{"formula": "(Sr, Zr) co-doped layered hexagonal AlN with 4.17% Sr and 4.17% Zr on the cation sites, layers held flat", "case": "fully relaxed, single Al44Sr2Zr2N48 SQS", "xc": "DFT (LDA)", "remark": "not checked against measurements", "total energy relative to the wurtzite structure [meV per formula unit]": 195.0}
{"formula": "cubic zinc-blende ZnS with 16.7% of the cations substituted by Mg", "case": "fully relaxed, single Zn40Mg8S48 SQS", "xc": "HSE06 on r2SCAN+rVV10 geometries", "remark": "not checked against measurements", "total energy relative to the wurtzite structure [meV per formula unit]": 0.0}